Simulation summary

Task: estimate the RPBE at r2SCAN's lattice result for chlorine replacing carbon (Cl$_{\mathrm{C}}$) in 4H-silicon carbide (4H polytype, charge state +3, C_3v symmetry).
Answer: average Cl–Si bond length over 4 bonds to the defect Cl 2.299 angstrom